DFT results

| formula | space group | system | theory | remark | result |
|---|---|---|---|---|---|
| an isolated pair of neutral I and Lu atoms | - | lowest electronic state found, relative to the separate atoms | scalar-relativistic LDA | not checked against measurements | two-body interaction energy at 0.9 Å separation 446.1 eV; two-body interaction energy at 1 Å separation 286.6 eV; two-body interaction energy at 1.1 Å separation 188.3 eV; two-body interaction energy at 1.2 Å separation 124.5 eV; two-body interaction energy at 1.3 Å separation 83.23 eV; two-body interaction energy at 1.4 Å separation 56.43 eV |
| vacancy of As beside a vacancy of As in free-standing monolayer arsenene (buckled honeycomb) | - | - | rev-vdW-DF2 | - | most stable charge state for E_F at midgap 0.00 e |
| t-ZrO2 (112) slab in vacuum (P42/nmc, 3 cation layers) | - | indexing cell: 3.6 × 3.6 × 5.2 Å, adsorbates: none, symmetry: constrained | r2SCAN+rVV10 | not checked against measurements; keeps its phase only while its symmetry is held | surface stress component parallel to the 5.08 Å lattice vector (positive = tensile) -3.01 N/m; transverse surface stress (90° to the 5.08 Å cell axis, tensile > 0) 4.26 N/m; absolute off-diagonal component of the surface stress tensor, with one axis along the 5.08 Å cell edge 0.02 N/m |
| amorphous In-Ga-Zn-O (In:Ga:Zn = 3:1:2) | - | Zn atom (bonded to 3 O and 1 H; to 4 O without the defect; 1.79 Å from the defect) at an O vacancy holding one H (charge -1; as H on metal; the missing O was bonded to 1 In, 1 Ga and 2 Zn; nearest metals Zn at 1.9 Å, Ga at 1.9 Å, Zn at 2.4 Å, In at 3.2 Å and Ga at 3.4 Å) | LAK on r2SCAN geometries | such values missed their lab check; a learned potential made the glass; it may ionize in a larger cell; metals trap two of the electrons, and in HSE06 such forms are almost never as stable as charge +1 | ⁶⁷Zn C_Q -17.6 MHz |
| an extra Co atom in amorphous Al2O3 | - | charge +2, mean over cells | r²SCAN | not checked against measurements; a learned potential made the glass | energy barrier to migrate 10 Å from the most stable site 2.75 eV |
| 1,3-cyclohexadiene adsorbed on Ru(0001) | - | chd: 1,3-cyclohexadiene | rev-vdW-DF2 | this method missed its lab check | ΔE_ads (negative for stable adsorption) -2.48 eV; formation energy relative to CH4(g) and H2(g) 4.07 eV |
| bare GaAs(110) surface | - | surface As atom (bonded to 3 Ga, and to Mo of the adsorbate; 0.3 Å below the adsorbate-free surface's top heavy atom) beside the adsorbed product of the step MoO2Cl2 → MoO2Cl* + Cl*, adsorbate coverage of 0.74 per nm² | PBEsol ΔSCF on r2SCAN+rVV10 geometries | its lab check passed, but had no case like this; the product may have lower forms | As 3d5/2 relative binding energy (substrate line set to zero) 0.45 eV |
| gaseous CoMe⁻ | - | quartet, anion of: methylcobalt | ωB97M-V//ωB97X-D3(BJ) | the doublet is spin-contaminated, so the true gap may differ much; a ground state's spin is unsure | electronic energy of the doublet relative to the quartet 0.35 eV |
| elementary step CH3CH(CH3)NC* + O* → CH3CH(CH2)NC* + OH* on Ni(111) | - | - | optB88-vdW//rev-vdW-DF2 | the same calculation in rev-vdW-DF2 missed its lab check | reaction barrier referenced to the separately adsorbed reactants 1.65 eV |
| polar orthorhombic (Pca21) ZrO2 with Al on 6.25% of the cation sites and compensating vacancies on 1.56% of the O sites | - | in-plane cell vectors of the polar phase's (111) plane scaled by +1% biaxial strain, own orientation of lowest energy, one special quasi-random Zr30Al2O63 cell | r²SCAN | not checked against measurements | energy difference from the polar Pca2_1 film, E − E_film(Pca2_1) 0.0 meV per formula unit |
| interstitial H near the interface of SiO2 on Si0.75Ge0.25(001) strained to Si | - | 5.4 Å from interface 1 in a-SiO2, bonded to 1 O for q = +1 and to 1 Si for q = -1 | HSE06 | one site in one model; its depth differs with its charge | total spin magnetic moment (q = -1) 0.00 μB; shortest bond length of the H atom, to Si, charge state -1 1.515 angstrom; net atomic charge on the H atom from IAO population analysis, charge state -1 -0.27 e |
| amorphous In-Ga-Zn oxide (In:Ga:Zn = 2:1:3) | - | Zn atom (neighbours O at 1.92, 1.95, 2.01 and 2.10 Å; H at 1.74 Å; nearest metal Zn at 2.64 Å; 1.74 Å from the defect) at interstitial H (charge 0; as H on metal; nearest metals Zn at 1.6 Å, Zn at 1.7 Å, Zn at 1.9 Å, Zn at 3.2 Å and Zn at 3.2 Å) | LAK on r2SCAN geometries | a learned potential made the glass; the structure isn't a minimum in HSE06; the isotropic part lacks core polarization; this form is never the stable one in HSE06 | ⁶⁷Zn Fermi contact coupling constant -43.0 MHz; smallest-magnitude principal value of the ⁶⁷Zn hyperfine tensor -34.7 MHz; ⁶⁷Zn hyperfine principal value (intermediate in magnitude) -34.9 MHz; largest-magnitude principal component of the zinc-67 hyperfine interaction -59.4 MHz |
| a single Co adatom on one layer of pseudomorphic W on Ta(110) | - | - | RPBE | the same calculation in r2SCAN+rVV10 missed its lab check on metal adatoms; the added element's arrangement is assumed | E_ads (vs. isolated atom, negative = bound) -4.074 eV |
| amorphous organosilicate dielectric (SiCOH) with a CH2 bridge fraction of 0.25 (model composition Si32C16O48H32) | - | reaction Si-O + HCl → Si-Cl + H-O of one molecule with one Si-O bond, at one 1.63 Å bond selected for a low product energy, attacked Si coordinated by 3 O and 1 C, leaving O by 2 Si, Si–O–Si angle 148° | r2SCAN+rVV10 | the glass is a bond-switching model | zero-point contribution to the precursor-state energy (referenced to the gas-phase molecule and pristine glass) 0.06 eV; ΔE_ZPE for the reaction (starting from the free gas and the empty glass) 0.14 eV |
| amorphous HfO2 with 6.7 OH/nm² | - | reaction O-[C3H9Si]* + HfCp(NMe2)3 → O-Hf(C5H5)(NMe2)2* + [C3H9Si]NMe2 (HfCp(NMe2)3 = (cyclopentadienyl)tris(dimethylamido)hafnium) at a full inhibitor layer of (dimethylamino)trimethylsilane (bound by SiMe3(NMe2) + H* → SiC3H9* + C2H7N; 2.5 per nm²), 1.19 nm² of surface per supercell | r2SCAN+rVV10 | not checked against measurements; one patch of a glass that a learned potential made; other bonds change too | reaction energy to the adsorbed products, relative to the separated reactants 0.38 eV |
| amorphous SiO2 with a surface OH density of 4.1 nm⁻² | - | etch step (*O)2SiF2 + CF2(g) → (*O)SiF2-CF2-*O (CF2 inserting into the Si-O back bond; once the site has reacted with 1 HF), site starting with two Si–F bonds (1.57, 1.58 Å) and two Si–O bonds (1.59, 1.61 Å) on one Si, rupture of the 1.61 Å bond, 1.45 nm² per cell | HSE06-D3(BJ)//r2SCAN+rVV10 with a ωB97M-V cluster correction | not checked against measurements; one patch of a glass that a learned potential made; one site of one small amorphous model; the surface is metastable, as it has a lower form | reactant adsorption energy (negative if bound) -0.35 eV; product energy relative to the separated reactants -0.72 eV |
| aqueous conversion of [Si(C6H4O2)3]²⁻ (octahedral, singlet, ligand bound by 6 phenolic O) to [Si(C6H4O2)2(C6H5O2)(OH)]²⁻ (octahedral, singlet, ligand bound by 5 phenolic O, protonated at phenolic O) | - | balanced by liquid water; ligand, in any protonation state: catecholate | PBE0-D3(BJ)/SMD//B3LYP-D4 with no outer waters | not checked against measurements | change in standard Gibbs free energy at 25 °C 33.0 kJ mol⁻¹ |
| gaseous GaCl3(thf)⁺ | - | doublet, cation of: trichloro(tetrahydrofuran)gallium | ωB97X-D3(BJ) | - | highest Cl Hirshfeld spin population 0.50; Hirshfeld spin population on the tetrahydrofuran ligand 0.00 |
| amorphous In-Ga-Zn-O (In:Ga:Zn = 1:2:1) | - | O atom (bonded to 2 In and 1 Ga; 3.81 Å from the defect) (the lower in shift of 2 such) at an O vacancy holding two H (charge 0; as two H on metals; the missing O was bonded to 3 In; nearest metals In at 2.1 Å, In at 2.1 Å, In at 2.1 Å, Ga at 3.2 Å and Zn at 3.7 Å) | r²SCAN | not checked against measurements; a learned potential made the glass; with the core hole its sign may differ | initial-state O 1s core-level binding energy shift relative to the O average in the defect-free film -0.39 eV; initial-state O 1s core-level binding energy shift relative to the same atom in the defect-free structure -0.11 eV |
| the gas-phase reaction PbEt2 → PbEt + Et | - | - | a collision-limit estimate on ωB97M-V//PBE0-D3(BJ) | not checked against measurements | log10 of the upper limit to the high-pressure-limit rate constant (s⁻¹) at 200 °C 1.7; log10 of the upper limit to the high-pressure-limit rate constant (s⁻¹) at 300 °C 4.8; log10 of the upper limit to the high-pressure-limit rate constant (s⁻¹) at 400 °C 7.1 |
| clean Cu(111) | - | inhibitor layer of pentanenitrile (bound by BuCN → C5H8N* + ½ H2), inhibitor coverage 0.7 nm⁻² (molecules), 1.48 nm² cell | r2SCAN+rVV10 | this layer may not form | work function φ 4.49 eV |
| amorphous In-Ga oxide (In:Ga = 1:5) | - | O atom (bonded to 1 In and 3 Ga; 3.89 Å from the defect) at interstitial H (charge +1; as a hydroxyl; nearest metals Ga at 2.4 Å, Ga at 2.6 Å, In at 2.7 Å, Ga at 2.9 Å and Ga at 3.6 Å) | HSE06 on r2SCAN geometries | such values missed their lab check; a learned potential made the glass | ¹⁷O QCC (C_Q) -2.80 MHz |
| tantalum disilicide (TaSi2) | P6222 | W_i migration | optB86b-vdW on r2SCAN geometries | not checked against measurements | migration barrier in all three dimensions 1.19 eV; dissolution energy of W at the rate-limiting saddle point (reference: bulk tungsten) 6.56 eV |
| W | Im-3m | P migration by the interstitial mechanism | RPBE on rescaled r2SCAN geometries | not checked against measurements; the barrier differs much at the rougher settings that chose the path | classical energy barrier to three-dimensional migration (no ZPE) 0.33 eV; 3D diffusion barrier with r2SCAN zero-point correction 0.30 eV |
| Cl:Si(111) surface | - | reaction AsH3(g) + Cl* → AsH2* + HCl(g) (exchange with a surface group; the two bonds swap partners) at a surface Si atom, simulation box cross-sectional area: 1.15 nm2 | HSE06-D3(BJ)//r2SCAN+rVV10 with a CCSD(T) cluster correction | not checked against measurements | reactant adsorption energy (negative if bound) -0.18 eV; E(separated products) − E(separated reactants) 0.26 eV; reaction energy ΔE from non-interacting reactants to adsorbed products, desorption not included 0.10 eV; desorption energy of the gas-phase product 0.16 eV |
| isolated Bi atom on substrate-free 1T-HfSe2 single layer with a cross-layer Se vacancy pair on nearest-neighbour top and bottom sites | - | adsorption site, 46-atom periodic sheet | r2SCAN+rVV10 | the spin state depends on the k-mesh | ε_HOMO relative to E_vac on the atom's side -5.03 eV; lowest unoccupied eigenvalue aligned to the electrostatic vacuum potential on the atom's side -4.87 eV |
| CH3CH2CH(a) → CH3CH2C(a) + H(a) on the Al-terminated (110) face of Al3Ti | - | - | optB88-vdW//rev-vdW-DF2 | not checked against measurements | reaction energy at infinite separation of the adsorbed species 0.17 eV |
| the reactant complex of the gas-phase ligand exchange Pt(MeCp)(CH3)3 + AlH(CH3)2 → PtH(MeCp)(CH3)2 + Al(CH3)3 | - | singlet | PBE0-D3(BJ)//ωB97X-D3(BJ) | not checked against measurements | enthalpy relative to the separated reactants at 298 K -76.3 kJ mol⁻¹ |
| β-Ga2O3:Mo (C2/m, [Mo] = 6.3×10²⁰ cm⁻³, on 1.67% of Ga sites) | - | periodic array of neutral dopants, site beside 6 O, at the undoped r2SCAN lattice, site symmetry m | r²SCAN | not checked against measurements | avg. NN bond length at the Mo atom 2.100 angstrom; shortest bond length around Mo 2.069 angstrom; largest first-shell Mo–neighbor separation 2.139 angstrom; magnitude of the Mo off-centring from the lattice site 0.03 angstrom; total magnetic moment per dopant 3 μB; mean bond distance between the atom to be replaced and its first neighbours in the perfect host crystal 1.998 angstrom |
| a-InGaZnO4 | - | O atom (bonded to 3 In and 1 Zn; to 3 In without the defect; 3.97 Å from the defect) at interstitial H (charge +1; as a hydroxyl; nearest metals Ga at 2.4 Å, Zn at 2.4 Å, Zn at 2.5 Å, Zn at 2.8 Å and Ga at 2.9 Å) | r²SCAN | not checked against measurements; a learned potential made the glass; without the cell's charged background, about 0.2 eV higher per unit of positive charge; with the core hole its sign may differ | initial-state O 1s core-level binding energy shift relative to the O average in the defect-free film -0.07 eV; initial-state O 1s core-level binding energy shift relative to the same atom in the defect-free structure 0.21 eV |
| SiHI3 adspecies on the Si termination of C54 TiSi2(111) | - | - | rev-vdW-DF2 | some starts fell apart, so it may be short-lived | shortest I-Ti distance (adsorbate I, surface Ti) 3.15 angstrom; maximum I–Si bond distance in the adsorbate 2.52 angstrom; intra-adsorbate Si–H bond length 1.49 angstrom |
| O vacancy with added Cl near the amorphous Al2O3/amorphous InGaZnO4 interface | - | in the amorphous InGaZnO4, 1.5 Å away from interface 1 | HSE06 | one site in one model; the carrier is trapped on other atoms nearby; not checked against measurements | E_b(Cl) at constant q = +1 (vs. free Cl atom, E_b > 0 means bound) 3.66 eV |